Within G0W0@ωB97X-D3(BJ)//ωB97X-D3(BJ), gaseous IrF2Cl2 (name: dichlorodifluoroiridium) (remark: not checked against measurements) is found to have a binding energy of occupied level 1, counted from the highest, with levels of like energy grouped of 11.5 eV, a binding energy of occupied level 2, counted from the highest, with levels of like energy grouped of 11.6 eV, a binding energy of occupied level 3, counted from the highest, with levels of like energy grouped of 12.1 eV, a binding energy of occupied level 4, counted from the highest, with levels of like energy grouped of 12.2 eV, a binding energy of occupied level 5, counted from the highest, with levels of like energy grouped of 12.3 eV and a binding energy of occupied level 6, counted from the highest, with levels of like energy grouped of 12.4 eV.
the aqueous cleavage of the Si-O bond of Si(OH)3-OGa(OH)2(H2O) (a cluster model of a silicate of Ga) by HF with H3O⁺ (3 further explicit waters, etchant at 1 mol/L, its parts already together, associative path) was studied in LC-ωPBE-D3(BJ)/SMD//B3LYP-D4 (remark: this method missed its lab check; the change with temperature is unreliable; the metal has fewer neighbors than in many solids, so may react far more easily than its film; the metal may hold too few waters; forms with a further bridge, which can be much lower, were left out), where its log10 of the per-bond transition state theory rate in s⁻¹ at 80 °C with 1 M preformed etchant complex equals 5.1.
Within r²SCAN with a full core hole, an O atom (neighbours Ga at 1.86 Å (which has 4 O), Zn at 1.92 Å (4 O), In at 2.15 Å (5 O); 2.91 Å from the defect) at an O vacancy (charge 0; the missing O was bonded to 3 In; nearest metals In at 1.7 Å, In at 2.0 Å, In at 2.3 Å, Ga at 3.0 Å and Ga at 3.5 Å) in amorphous 3:2:1 indium-gallium-zinc oxide (remark: such values missed their lab check; a learned potential made the glass) is found to have an E_onset(with defect) − E_onset(without defect) for the same atom's O K-edge absorption of -0.50 eV and an E_centroid(with defect) − E_centroid(without defect) for the same atom's O K-edge absorption of 0.11 eV.
Within LAK with a full core hole on r²SCAN geometries, the mean spectrum of 8 random O atoms in amorphous In-Ga-Zn oxide (In:Ga:Zn = 5:1:6) (defect-free, quenched sample 5, 1 eV broadening, energy scale calibrated to ZnO's measured peak) (remark: not checked against measurements; a learned potential made the glass) is found to have an O K-edge absorption cross section at the 1st of 2 peaks of 0.82 Mb and a maximum cross-section σ_max of O K-edge absorption peak 2 of 2 of 0.74 Mb.
Within r²SCAN ΔSCF on r²SCAN+rVV10 geometries, a C atom (in C2H6In; bonded to 3 H and In; one of 2 alike) of the adsorbed product of the step O-H* + InMe3 → O-InMe2* + CH4 on hydroxylated hexagonal La2O3(0001), with 10.0 OH per nm² (coverage 0.83 per nm²) (remark: not checked against measurements; one of several forms of this termination; the surface is metastable, as it has a lower form; the product may have lower forms; a little less sure, as it converged slowly) is found to have a chemical shift ΔEb of the C 1s core level relative to C with 3 H and one In as bonded neighbours in an isolated In(CH3)3 molecule of -1.35 eV and a screening part of the carbon 1s chemical shift, ref. C bound to 3 H and In in gaseous TMIn of -1.02 eV.
A gain peak (mostly the symmetric C-H stretch of CH3 bonded to N) in the infrared difference spectrum (after less before, reacting groups only, field normal to the surface, 20 cm-1 line width) of the step SiMe3(NMe2) → SiMe3* + NMe2* on bare copper (100) substrate (simulation cell of 1.0 nm²) was studied in r²SCAN+rVV10 (remark: such values missed their lab check in r2SCAN+rVV10; the product may have lower forms), where its wave number (harmonic) equals 2885 cm⁻¹.
Within r²SCAN+rVV10 on rev-vdW-DF2 geometries, an ordered monolayer of the carboxylic acid C7H5F9O2 (R-COOH → RCOO* + H*, R = 1H,1H,2H,2H-perfluorohexyl, H* on a surface anion) on anatase-type TiO2 with a clean exposed (101) plane (2-molecule cell, 3.45 molecules/nm²) (remark: not checked against measurements) is found to have a monolayer formation energy per molecule from the uncoated substrate and the vapor (negative values favorable) of -1.92 eV.
An O atom (neighbours Zn at 2.04 Å (which has 5 O), In at 2.10 Å (5 O), In at 2.18 Å (5 O), In at 2.28 Å (5 O); 2.36 Å from the defect) at an O vacancy (charge +2; the missing O was bonded to 4 In; nearest metals In at 2.3 Å, In at 2.4 Å, In at 2.5 Å, In at 2.6 Å and Ga at 3.5 Å) in amorphous In-Ga-Zn oxide (In:Ga:Zn = 3:1:2) (1 eV broadening, energy scale calibrated to ZnO's measured peak) was studied in r²SCAN with half a core hole (remark: such values missed their lab check; a learned potential made the glass), where its oxygen K-edge absorption peak energy (5th of 5 peaks) equals 545.4 eV.
the reaction Ta((CH3)3CN)(N(CH3)2)2(NH3)* → Ta((CH3)3CN)(N(CH3)2)2(NH2)* + H* on N-terminated ε-TaN(10-11) was studied in RPBE//rev-vdW-DF2 (remark: this method puts whole depositions too far uphill), where its reaction energy relative to isolated adsorbed species, without coadsorbate interactions equals -1.30 eV.
Within optB88-vdW//rev-vdW-DF2, the reaction SiIOH* → OH* + SiI* on Mo/Si-terminated tetragonal MoSi2(110) (remark: not checked against measurements) is found to have a reaction energy relative to isolated adsorbed species, without coadsorbate interactions of 0.16 eV.
A Cl–N defect pair (Cl_O–N_O) in monoclinic ZrO2 (charge +3, spin 1/2, on the O site with 3 Zr at a mean 2.09 Å and the O site with 3 Zr at a mean 2.09 Å, about C1 symmetry, nucleus: Zr with 7 O at 2.03 to 2.28 Å, 3.1 Å from the atom with the most spin) was studied in r²SCAN on HSE06 geometries, where its ⁹¹Zr quadrupole coupling constant CQ equals -27.3 MHz and its Voronoi spin population of the atom equals 0.011 electrons.
Within HSE06 hybrid DFT, oxygen interstitial near the heterointerface of an amorphous HfO2 film on amorphous InGaZnO4 (amorphous InGaZnO4 side of interface no. 1, distance 1.6 Å, bonding environment (1 In, 1 O, 1 Zn) for q = 0 and (1 Hf, 1 In, 1 Zn) for q = -2) (remark: one site in one model; the glass itself may hold the carrier; includes a wider rearrangement of the stack; not converged with the cell's size; this method missed its lab check) is found to have an ε(0/-2) − E_VBM, a-InGaZnO4 of 1.85 eV, an Ec − E(0/-2), amorphous InGaZnO4 of 0.77 eV, an ε(0/-2) − E_VBM, a-HfO2 of 1.59 eV and an Ec − E(0/-2), amorphous HfO2 of 3.96 eV.